Computed values

orthorhombic Sr$_{4}$MgSi$_{2}$N$_{6}$ (space group Fddd), holes / r2SCAN+SOC / Seebeck coefficient (1e+18 cm⁻³ doping, 600 K) 740 μV/K / Seebeck coefficient (1e+19 cm⁻³ doping, 600 K) 542 μV/K / Seebeck coefficient (1e+20 cm⁻³ doping, 600 K) 343 μV/K / Seebeck coefficient (1e+21 cm⁻³ doping, 600 K) 150 μV/K
orthorhombic SrGeOSe$_{2}$ (space group P2$_{1}$2$_{1}$2$_{1}$), holes / HSE06+SOC / Seebeck coefficient (1e+18 cm⁻³ doping, 600 K) 629 μV/K / Seebeck coefficient (1e+19 cm⁻³ doping, 600 K) 432 μV/K / Seebeck coefficient (1e+20 cm⁻³ doping, 600 K) 244 μV/K / Seebeck coefficient (1e+21 cm⁻³ doping, 600 K) 106 μV/K
orthorhombic Na$_{3}$AlP$_{2}$ (space group Ibam), holes / HSE06+SOC / Seebeck coefficient (1e+18 cm⁻³ doping, 600 K) 751 μV/K / Seebeck coefficient (1e+19 cm⁻³ doping, 600 K) 553 μV/K / Seebeck coefficient (1e+20 cm⁻³ doping, 600 K) 355 μV/K / Seebeck coefficient (1e+21 cm⁻³ doping, 600 K) 163 μV/K
rhombohedral TbH$_{2}$Br (space group R$\bar{3}$m), negative charge carriers (e⁻) / r2SCAN+SOC / Seebeck coefficient (1e+18 cm⁻³ doping, 600 K) -738 μV/K / Seebeck coefficient (1e+19 cm⁻³ doping, 600 K) -540 μV/K / Seebeck coefficient (1e+20 cm⁻³ doping, 600 K) -345 μV/K / Seebeck coefficient (1e+21 cm⁻³ doping, 600 K) -166 μV/K
Li4(OH)3Cl (space group P21/m), holes / HSE06+SOC (remark: The holes are so heavy that they may hop rather than move in bands, which the calculation assumes) / Seebeck coefficient (1e+18 cm⁻³ doping, 600 K) 847 μV/K / Seebeck coefficient (1e+19 cm⁻³ doping, 600 K) 649 μV/K / Seebeck coefficient (1e+20 cm⁻³ doping, 600 K) 451 μV/K / Seebeck coefficient (1e+21 cm⁻³ doping, 600 K) 256 μV/K
CaMgO2 (space group Pnma), holes / HSE06+SOC / Seebeck coefficient (1e+18 cm⁻³ doping, 600 K) 759 μV/K / Seebeck coefficient (1e+19 cm⁻³ doping, 600 K) 561 μV/K / Seebeck coefficient (1e+20 cm⁻³ doping, 600 K) 363 μV/K / Seebeck coefficient (1e+21 cm⁻³ doping, 600 K) 174 μV/K
monoclinic ZnSiP (space group C2/m), negative charge carriers (e⁻) / r2SCAN+SOC (remark: The undoped crystal's own electrons and holes change the coefficient by 10 μV/K or more up to 10¹⁹ per cm³ at 300 K, up to 10¹⁹ at 600 K and up to 10²⁰ at 900 K, and the second set's often at heavier doping and lower temperature too. Those values hang on the overlap, and on giving electrons and holes the same relaxation time. r2SCAN can close a real gap. HSE06 gives these bands a gap of 0.37 eV) / Seebeck coefficient (1e+18 cm⁻³ doping, 600 K) -24 μV/K / Seebeck coefficient (1e+19 cm⁻³ doping, 600 K) -57 μV/K / Seebeck coefficient (1e+20 cm⁻³ doping, 600 K) -121 μV/K / Seebeck coefficient (1e+21 cm⁻³ doping, 600 K) -83 μV/K
trigonal Sr$_{3}$MgTa$_{2}$O$_{9}$ (space group P$\bar{3}$m1), holes / HSE06+SOC / Seebeck coefficient (1e+18 cm⁻³ doping, 600 K) 797 μV/K / Seebeck coefficient (1e+19 cm⁻³ doping, 600 K) 598 μV/K / Seebeck coefficient (1e+20 cm⁻³ doping, 600 K) 400 μV/K / Seebeck coefficient (1e+21 cm⁻³ doping, 600 K) 206 μV/K
β-MgMoO$_{4}$, holes / r2SCAN+SOC (remark: The holes are so heavy that they may hop rather than move in bands, which the calculation assumes) / Seebeck coefficient (1e+18 cm⁻³ doping, 600 K) 815 μV/K / Seebeck coefficient (1e+19 cm⁻³ doping, 600 K) 617 μV/K / Seebeck coefficient (1e+20 cm⁻³ doping, 600 K) 419 μV/K / Seebeck coefficient (1e+21 cm⁻³ doping, 600 K) 226 μV/K
half-Heusler YPdBi (space group F-43m), holes / HSE06+SOC / Seebeck coefficient (1e+18 cm⁻³ doping, 600 K) 7 μV/K / Seebeck coefficient (1e+19 cm⁻³ doping, 600 K) 61 μV/K / Seebeck coefficient (1e+20 cm⁻³ doping, 600 K) 96 μV/K
tetragonal GeS$_{2}$ (space group P4$_{2}$/nmc), negative charge carriers (e⁻) / HSE06+SOC / Seebeck coefficient (1e+18 cm⁻³ doping, 600 K) -417 μV/K / Seebeck coefficient (1e+19 cm⁻³ doping, 600 K) -230 μV/K / Seebeck coefficient (1e+20 cm⁻³ doping, 600 K) -125 μV/K / Seebeck coefficient (1e+21 cm⁻³ doping, 600 K) -97 μV/K
cubic InN, holes / r2SCAN+SOC (remark: The undoped crystal's own electrons and holes change the coefficient by 10 μV/K or more up to 10²⁰ per cm³ at 300 K, up to 10²⁰ at 600 K and up to 10²⁰ at 900 K, and the second set's often at heavier doping and lower temperature too. Those values, of which some even have their sign reversed, hang on the gap, and on giving electrons and holes the same relaxation time. r2SCAN can close a real gap. HSE06 gives these bands a gap of 0.48 eV) / Seebeck coefficient (1e+18 cm⁻³ doping, 600 K) -46 μV/K / Seebeck coefficient (1e+19 cm⁻³ doping, 600 K) 13 μV/K / Seebeck coefficient (1e+20 cm⁻³ doping, 600 K) 246 μV/K / Seebeck coefficient (1e+21 cm⁻³ doping, 600 K) 139 μV/K